DFT results

At the DFT (PBEsol) level, hexagonal Ta-Ni compound TaNi₇ (P-6m2) shows a ρ_calc of 11.01 g/cm³, an average nearest-neighbor distance of 2.469 Å, an a of 5.033 Å, a c of 4.067 Å and a Ta-site bond length averaged over the 12 nearest neighbours of 2.523 Å.

According to DFT (r2SCAN), hexagonal Mg-Pt-Ga-Sn compound Mg₄Pt₂GaSn (P-6m2) has a ρ_calc of 7.530 g/cm³, an average nearest-neighbor distance of 2.677 Å, an a of 4.490 Å, a c of 8.534 Å and a Sn-site bond length averaged over the 3 nearest neighbours of 2.593 Å.

At the DFT (PBEsol) level, Ti5WPt4 (P4/mmm) shows a ρ_calc of 13.01 g/cm³, an average nearest-neighbor distance of 2.706 Å, an a of 3.266 Å, a c of 14.41 Å and a Pt-site bond length averaged over the 8 nearest neighbours of 2.722 Å.

At the DFT (r2SCAN) level, Hf4NiPd7Zn4 (P-43m) shows a ρ_calc of 11.72 g/cm³, an average nearest-neighbor distance of 2.706 Å, an a of 6.317 Å and a Zn-site bond length averaged over the 14 nearest neighbours of 2.917 Å.

At the DFT (r2SCAN) level, monoclinic Pd-In compound PdIn (C2/m) shows a ρ_calc of 9.837 g/cm³, an average nearest-neighbor distance of 2.723 Å, an a of 13.15 Å, a unit-cell parameter b of 4.425 Å, a c of 7.586 Å and an interaxial angle β in the conventional cell of 122.2 °.

According to DFT (r2SCAN), trigonal F₆GeZn (P-31c) has a ρ_calc of 4.563 g/cm³, an average nearest-neighbor distance of 1.837 Å, an a of 4.838 Å, a c of 9.048 Å and a Zn-site bond length averaged over the 6 nearest neighbours of 2.031 Å.

According to r²SCAN+D3(BJ), trigonal tin platinum sulfide SnPt₃S₈ (P-3m1) has a ρ_calc of 6.781 g/cm³, an average nearest-neighbor distance of 2.430 Å, an a of 3.575 Å, a c of 21.25 Å and a S-site bond length averaged over the 3 nearest neighbours of 2.431 Å.

At the DFT (r2SCAN) level, tetragonal cobalt aluminum germanide CoAlGe (I-4m2) shows a ρ_calc of 6.117 g/cm³ and an average nearest-neighbor distance of 2.409 Å.